| crystal | system | functional | remark | result |
|---|---|---|---|---|
| gas-phase dissociative electron attachment e⁻ + GeH2(OMe2) → GeH(OMe2) + H⁻ | - | B2GP-PLYP-D3(BJ)//ωB97X-D3(BJ) | not checked against measurements | thermodynamic energy threshold E_thr at 0 K 2.42 eV |
| borazine adsorbed on hydroxylated α-Al2O3(0001), with 15.3 bridging OH per nm² | coverage 0.73 × 10¹⁴ cm⁻², molecular state | r2SCAN+rVV10 | - | N-H(ads)···O hydrogen bond length (shortest, H···O) 1.90 angstrom; largest-magnitude change in N-H bond length on adsorption (signed) 0.017 angstrom |
| Al2O3/SiO2 gate stack on Si(001) | Si atom (bonded to 1 H at 1.47 Å, 1 O at 1.65 Å and 2 Si at 2.33 to 2.36 Å; 0.5 Å into the Si from the Si/SiO2 interface at the channel's lower face) in a stack | HSE06 hybrid DFT | one small model of the interface | silicon partial atomic charge (IAO scheme, ground state) 0.68 e |
| wurtzite-structure Al0.75Sc0.25N containing 4.17 at.% magnesium and 4.17 at.% silicon relative to total cations | cell and ions relaxed to zero stress, one Al32Sc12Si2Mg2N48 SQS cell, single ferroelectric domain | DFT (PBEsol) | the same calculation in r2SCAN+rVV10 missed its lab check | piezoelectric coefficient d33 18.6 pm/V; piezoelectric coefficient d31 -6.8 pm/V; piezoelectric coefficient d15 -3.0 pm/V; d33,f of a substrate-clamped film along the c axis 10.78 pm/V |
| the reaction CH* + O* → OH* + C* on Mo(110) | - | harmonic transition-state theory on optB88-vdW//rev-vdW-DF2 | the same calculation in rev-vdW-DF2 missed its lab check on barriers | log10 of the forward rate coefficient in s⁻¹ per surface site at 200 °C, for unit coverages of the reactants -8.3; log10 of the forward rate coefficient in s⁻¹ per surface site at 300 °C, for unit coverages of the reactants -4.5; log10 of the forward rate coefficient in s⁻¹ per surface site at 400 °C, for unit coverages of the reactants -1.9; log10 of the site-normalized backward rate constant in s⁻¹ at unit coverages, 300 °C 5.9 |
| Si substituting for Ti at the (113) twin boundary in C54 TiSi2 | 1.4 solute atoms per nm², with a the shortest axis and c the longest | DFT (PBEsol) | not checked against measurements | lowest segregation energy relative to the same kind of site in bulk TiSi2 (negative if bound) -2.15 eV |
| vitreous Hf2Si2O5N2 | reaction Hf-N + NH3 → Hf-NH2 + H-N of one molecule with one Hf-N bond, one site selected for low TS energy, d(Hf–N) = 2.06 Å, attacked Hf with 3 O and 2 N neighbors, leaving N with 4 Hf, ∠Hf–N–Hf = 94°, 103°, 136° from the attacked bond | r2SCAN on r2SCAN+rVV10 geometries | not checked against measurements; a learned potential made the glass; the search is unsure in glasses with a metal | energy of the pre-reaction complex relative to the gas-phase molecule and the bare glass -1.14 eV |
| hydroxylated α-cristobalite SiO2(101) (single silanols, 4.9 OH/nm²) | band of the antisymmetric C-H stretch of CH3 bonded to N (the lower in wavenumber of 2 such; 2 modes per cell) at the reacting site after the step O-H* + SiMe2(NMe2)2 → O-SiMe(NMe2)2* + CH4, 1.6 nm² supercell | r2SCAN+rVV10 | not checked against measurements; the product may have lower forms | I_IR per cell (E ⊥ surface) 1.1 km/mol |